Q: What does harmonic transition-state theory on r2SCAN+rVV10//rev-vdW-DF2 give for the elementary step Ti(HN(CH3)2)(NH)* → Ti(NH)* + HN(CH3)2* over N–Ti-terminated TiN(100) (remark: the same calculation in rev-vdW-DF2 missed its lab check on barriers)?
A: The log10 of the forward rate constant in s⁻¹ (200 °C) is 2.8, the log10 of the forward rate constant in s⁻¹ (300 °C) is 4.5, the log10 of the forward rate constant in s⁻¹ (400 °C) is 5.7 and the log10 of the backward rate constant in s⁻¹ (300 °C, per site at unit coverages) is 8.7.

Task: estimate the rev-vdW-DF2 result for the splitting of adsorbed SiHCl3 into adsorbed SiCl3 and one hydrogen adatom on the silicon-terminated (210) face of HfSi (axis lengths b < c < a) (remark: it probably has a faster way to split).
Answer: Si-H distance in the transition state (breaking bond) 1.78 Å, magnitude of the transition state's imaginary frequency (rigid slab) 54 cm-1, net Bader charge on the adsorbate in the transition state -1.05 e and zero-point correction to the forward barrier -0.04 eV

Q: What does RPBE//rev-vdW-DF2 give for scission of Al(CH3)2ClF* into Al(CH3)2F* and Cl* on γ-TiAl(110) terminated by Al (remark: this method puts whole depositions too far uphill)?
A: The reaction energy (each species adsorbed separately) is 0.41 eV.

Q: What does HISS give for vacant O site in amorphous In–Ga–Zn oxide (In:Ga:Zn = 2:1:3) (structure 4, 162 atoms per cell, E_F = E_C, μ = ½E(O2)) (remark: a learned potential made the glass; not checked against measurements; corrected for the glass's own relaxation)?
A: The lowest formation energy plus long-range migration barrier (charge +2) is 3.99 eV.

Q: What does RPBE give for GaAs (F-43m) (in tension along [111], other stresses relaxed) (remark: the same calculation in r2SCAN missed its lab check)?
A: The ideal tensile strength (first peak of the true stress) is 9.56 GPa.

Task: estimate the r²SCAN result for interstitial H in amorphous In-Ga-Zn oxide (In:Ga:Zn = 1:1:2) (162-atom sample no. 3, Fermi level at the conduction band minimum, against ½H2) (remark: a learned potential made the glass; not checked against measurements).
Answer: formation energy at the most stable site (charge +1) -1.13 eV and formation energy at the most stable site (charge -1, counting only the hydride at -1) 1.10 eV

Task: estimate the HSE06 (partly with r2SCAN force constants) + T-matrix and Boltzmann transport result for Ni_{i} in hexagonal gallium nitride (isotropic average, defect density 1e20 cm-3, +2 charge state, 2 unpaired spins, electron-phonon scattering not included) (remark: the same calculation in r2SCAN missed its lab check on dopants that give free carriers; the defect's scattering is probably a little low; leaves out scattering by the defect's spin or reorientation).
Answer: lattice thermal conductivity at 200 K 189 W/(m K), lattice thermal conductivity at 400 K 93.6 W/(m K) and lattice thermal conductivity at 600 K 65.3 W/(m K)

Task: estimate the RPBE result for Cu substituting for Al at the (101)[010] symmetric tilt grain boundary in θ-CuAl2 (one antisite atom per 0.92 nm²) (remark: not checked against measurements; a lower structure of the clean boundary exists).
Answer: Rice-Wang change in the work of separation per antisite atom (negative if embrittling) (antisite atom at its most stable site on either fracture surface) 0.39 eV

Task: estimate the r2SCAN-D4//ωB97X-D3(BJ) result for the reaction MoHF5(g) + e⁻ → MoHF4⁺(g, rearranged) + F⁻(g) + e⁻ (remark: not checked against measurements; lacks the spin-orbit correction).
Answer: thermochemical threshold energy at 0 K 10.11 eV

Q: What does r2SCAN+rVV10 give for Al(CH3)3 on H-capped Ge(111) (one H per top Ge) (undissociated, 0.80 molecules/nm²)?
A: The deformation energy of the surface is 0.02 eV, the deformation energy of the adsorbate is 0.04 eV, the interaction energy of the deformed adsorbate and surface is -0.51 eV and the nonlocal dispersion term of the adsorption energy is -0.25 eV.

Q: What does HSE06 give for wurtzite GaN alloyed with Ca and Nb at 33.3% and 16.7% of the cation sites, respectively (σ = 0, single SQS configuration, Ga24Ca16Nb8N48) (remark: this method missed its lab check)?
A: The computed band gap (counting any defect levels) is 2.10 eV.

Q: What does r2SCAN+rVV10 give for a ferroelectric Pca2_1 Hf0.5Zr0.5O2(001) film sandwiched between Ti-terminated TiN(111) electrodes under short-circuit conditions (8 cation planes thick, ordered alloy, rock-salt TiN strained to fit the film, abrupt single-domain model, polarization counted from cubic fluorite, polarized from bottom to top, with one O vacancy in the outermost layer at the bottom interface, one per 79 Å², neutral cell) (remark: not checked against measurements; the film became distorted at an interface)?
A: The vacancy formation energy (relative to O2 at 0 K, uncorrected) is 6.00 eV, the number of electrons that the defect gives the bottom electrode's own atoms (Bader) is 0.77 and the number of electrons that the defect gives the top electrode's own atoms (Bader) is 0.00.

Q: What does LDA on r2SCAN+rVV10 geometries give for an unsupported 8-cation-layer ZrO2 (001) slab cleaved from the monoclinic P21/c phase (per face and per 27 Å² cell: 2 O exchanged, each for 2 F) (remark: not checked against measurements)?
A: The surface energy (mean of both faces, relative to the crystal and free HF and H2O at 0 K) is -1.04 J/m², the energy relative to the bulk monoclinic (P21/c) phase and free HF and H2O at 0 K is -218.0 meV per cation, the energy change from the bare film (per O replaced by 2 F, taking up HF and giving off H2O, negative if favorable) is -2.419 eV and the magnitude of the difference between its faces' vacuum levels is 0.00 eV.

Q: What does DD-r2SCAN give for interstitial H next to interstitial O in zinc-blende SiGe (F-43m) (an ordered alloy, in its lowest form at each charge) (remark: not checked against measurements)?
A: The relaxation volume (charge +1, Fermi level at the valence band top) is 16.5 Å³, the relaxation volume (charge +1, Fermi level at the conduction band bottom) is 13.9 Å³, the slope of the formation energy with tensile biaxial strain in the (001) plane (charge +1, Fermi level at the valence band top, minimum over orientations) is -125 meV/%, the slope of the formation energy with tensile biaxial strain in the (001) plane (charge +1, Fermi level at the valence band top, maximum over orientations) is -110 meV/%, the slope of the formation energy with tensile strain under uniaxial stress along [110] (charge +1, Fermi level at the valence band top, minimum over orientations) is -110 meV/% and the slope of the formation energy with tensile strain under uniaxial stress along [110] (charge +1, Fermi level at the valence band top, maximum over orientations) is -4 meV/%.

Q: What does HSE06 give for Be on Si's site in Si2ON2 (Cmc21) (remark: the host's gap may be too narrow)?
A: The transition level above valence band (0/-1) is 1.36 eV, the transition level below conduction band (0/-1) is 5.24 eV, the transition level above valence band (-1/-2) is 2.00 eV and the transition level below conduction band (-1/-2) is 4.59 eV.

Task: estimate the PBEsol on HSE06 geometries result for C on O's site in wurtzite ZnO (P63mc) (charge +1, spin 3/2, about C3v symmetry, nucleus: Zn with 4 O at 1.96 to 1.99 Å, 3.81 Å from the atom with the most spin, mean of 6 alike) (remark: this charge is never the stable one; the sign means little, as η is near 1).
Answer: quadrupole coupling eQVzz/h of ⁶⁷Zn 3.75 MHz